A substitutional Ir impurity (Ir_W) in cubic tungsten (No. 223) (most favorable crystallographically distinct site) was studied in r²SCAN (remark: not checked against measurements), where its solution energy (against bulk Ir) equals -0.54 eV.
Within RPBE on r2SCAN geometries, Sn on the N site (Sn_N) in orthorhombic molybdenum mononitride (No. 62) (chemical potentials bounded by the elemental phases or spontaneous vacancy formation, competing compounds not considered) (remark: not checked against measurements; the perfect host can distort, which makes this less sure) is found to have a solution energy (Mo-rich, Sn from bulk Sn) of 7.90 eV and a solution energy (N-rich, Sn from bulk Sn) of 8.34 eV.
Pd on Au's site in AuAl2 (Fm-3m) was studied in PBEsol on r2SCAN geometries (remark: not checked against measurements), where its solution energy (against bulk Pd and bulk Au) equals -0.58 eV.
Ag on the Ir site (Ag_Ir) in tetragonal iridium dioxide (No. 136) was studied in RPBE on r2SCAN geometries (remark: not checked against measurements), where its solution energy (against bulk Ag and bulk Ir) equals 2.49 eV.
Within optB86b-vdW on r2SCAN geometries, Rh at an interstitial site (Rh_i) in cubic ruthenium monosilicide (No. 221) (remark: not checked against measurements) is found to have a solution energy (against bulk Rh) of 6.51 eV.
Na on Al's site in PtAl2 (Fm-3m) was studied in r²SCAN (remark: not checked against measurements), where its solution energy (against bulk Na and bulk Al) equals 1.93 eV.
Fe at an interstitial site (Fe_i) in cubic hafnium monocarbide (No. 225) was studied in PBEsol on r2SCAN geometries (remark: not checked against measurements), where its solution energy (against bulk Fe) equals 6.12 eV.
Within r²SCAN, an extra Ca atom in amorphous TiO2 (charge +2, Fermi level at mid-gap, mean over cells' lowest sites) (remark: not checked against measurements; a learned potential made the glass) is found to have a solution energy (against bulk Ca) of -6.75 eV and a solution energy (against a free Ca atom) of -8.86 eV.
Within r2SCAN+rVV10 on rescaled r2SCAN geometries, B at a vacancy trap on the Ni sublattice of trigonal Ni-Al compound Ni2Al3 (No. 164) (B coordination: 8 Al + 3 Ni, vacancy E_f included, B ref.: B2H6 with H2 evolved, Ni ref.: pure element) (remark: not checked against measurements) is found to have a solution energy (without zero-point energy) of 2.51 eV and a solution energy (with zero-point energy from r2SCAN) of 2.12 eV.
Fe at an interstitial site (Fe_i) in cubic zirconium monocarbide (No. 225) was studied in r²SCAN (remark: not checked against measurements), where its solution energy (against bulk Fe) equals 5.45 eV.
Li on the Al site (Li_Al) in tetragonal Ru-Al compound Ru2Al3 (No. 139) (lowest-energy inequivalent site, rich limits bounded by the elemental phases or spontaneous vacancy formation, competing compounds not considered) was studied in r²SCAN (remark: not checked against measurements), where its solution energy (Ru-rich, Li from bulk Li) equals 0.38 eV and its solution energy (Al-rich, Li from bulk Li) equals 1.65 eV.
Within DD-PBE0 on r2SCAN geometries, an extra Ru atom in amorphous SnO2 (charge 0, mean over cells' lowest sites) (remark: not checked against measurements; a learned potential made the glass; charge or spin leaves the guest in some cells; an electronic state is unsure) is found to have a solution energy (against a free Ru atom) of -5.01 eV.
I at a vacancy trap on the Si sublattice of orthorhombic titanium disilicide (No. 70) (I coordination: 5 Ti + 9 Si, vacancy E_f included, I ref.: HI with H2 evolved, Si ref.: pure element) was studied in PBEsol on rescaled r2SCAN geometries (remark: not checked against measurements), where its solution energy (without zero-point energy) equals 2.31 eV and its solution energy (with zero-point energy from r2SCAN) equals 2.33 eV.
Within r²SCAN, Mg on the Nb site (Mg_Nb) in cubic niobium(IV) carbide (No. 225) (chemical potentials bounded by the elemental phases or spontaneous vacancy formation, competing compounds not considered) (remark: not checked against measurements) is found to have a solution energy (Nb-rich, Mg from bulk Mg) of 0.33 eV and a solution energy (C-rich, Mg from bulk Mg) of 0.27 eV.
Within r2SCAN+rVV10 on rescaled r2SCAN geometries, interstitial Br in RuAl (Pm-3m) (most stable site, Br next to 2 Al and 4 Ru, host Al displaced off the lattice sites, Br taken from Br2 gas) (remark: not checked against measurements; the small cell strains the interstitial, raising its energy) is found to have a solution energy (without zero-point energy) of 6.83 eV and a solution energy (with zero-point energy from r2SCAN) of 6.87 eV.
Zr interstitial in hydrogenated amorphous silicon carbonitride (a-SiCN:H, 39 at.% H) (charge state +3, EF at midgap, averaged over the lowest-energy site of each cell) was studied in DD-PBE0 on r2SCAN geometries (remark: not checked against measurements; the glass is a bond-switching model; the glass settled further in some cells), where its solution energy (against a free Zr atom) equals -1.60 eV.